Calculated properties

r2SCAN with semicore states gives an O atom (bonded to 2 In and 1 Ga at 1.85 to 2.18 Å) in amorphous InGaZnO4 of low density (4.75 g/cm³) (defect-free, quenched sample 3) (remark: such values missed their lab check; a learned potential made the glass) a ¹⁷O NMR quadrupolar coupling parameter C_Q of 5.70 MHz.
LAK on r2SCAN geometries predicts that a Ga atom (bonded to 4 O; to 5 O without the defect; 2.47 Å from the defect) at interstitial H (charge +1; as a hydroxyl; nearest metals Ga at 2.4 Å, Ga at 2.5 Å, Ga at 2.5 Å, Ga at 2.7 Å and Ga at 2.8 Å) in a-Ga2O3 (remark: such values missed their lab check; a learned potential made the glass) has a ⁷¹Ga QCC (C_Q) of 12.2 MHz.
rev-vdW-DF2 gives SiCl2N(C(CH3)(NCH3))(CH3) adsorbed on the Si-terminated (111) surface of CoSi2 a d(N_ads–Si_surf), shortest of 1.89 Å, a d(Si_ads–Co_surf), shortest of 2.22 Å, a minimum Si(ads)-Si(surf) bond distance of 2.88 Å, a longest C–N bond in the adsorbed species of 1.47 Å, a r(C–C) within the adsorbate of 1.50 Å and a N–Si bond distance in the adsorbate of 1.85 Å.
r2SCAN on HSE06 geometries gives a C vacancy adjacent to P incorporated on the C sublattice (V_{C}–P_{C}) in 4H-carborundum in P63mc, No. 186 (4H polytype, charge +2, spin 1/2, on the quasi-cubic site of C and the quasi-cubic site of C, about C1 symmetry, nucleus: Si with 3 C at 1.87 to 1.91 Å and 1 Si at 2.63 Å, 3.31 Å from the atom with the most spin) (remark: the isotropic part lacks core polarization) an A_iso(²⁹Si) of -31.2 MHz and a ²⁹Si anisotropic HFCC A_aniso (A∥ = A_iso + 2A_aniso) of -8.69 MHz.
r2SCAN+rVV10 predicts that an O vacancy near the interface of amorphous HfO2 on monolayer WSe2 (2.0 Å into the amorphous HfO2 from interface 1, total charge +2, reaction: H in the O vacancy + H on a nearby anion → the vacancy + H2) (remark: one path at one site in one model; not checked against measurements) has a barrier height for the reverse reaction of 0.24 eV.
optB88-vdW//rev-vdW-DF2 gives CCCHO* dissociation into HCO* and C2* on Mo(111) (remark: the same calculation in rev-vdW-DF2 missed its lab check) an ETS − EIS, with the adsorbed reactant as initial state of 0.36 eV.
r2SCAN+rVV10 predicts that a substrate-free SnO2 film (tetragonal rutile, P42/mnm) with (101) orientation and 6 layers of cations (each face losing 1 O per 27 Å² and gaining 2 F for every O lost) (remark: not checked against measurements) has an effective CN in cation plane 1, numbered from the surface inward and averaged over both faces of 5.3, an effective CN in cation plane 2, numbered from the surface inward and averaged over both faces of 6.0 and an effective CN in cation plane 3, numbered from the surface inward and averaged over both faces of 6.0.
optB88-vdW//r2SCAN+rVV10 predicts that the reaction OMe* + SiMe3(NMe2) → NMe2* + SiMe3(OMe) (SiMe3(NMe2) = (dimethylamino)trimethylsilane) on alpha-cristobalite SiO2(101) with 4.9 surface OCH3 sites/nm² (slab cell with a surface area of 1.63 nm²) (remark: not checked against measurements) has a ΔE_rxn (separated reactants → adsorbed products) of -0.57 eV, a net reaction energy with reactants and products at infinite separation of 0.02 eV and a desorption energy of the gaseous by-product of 0.59 eV.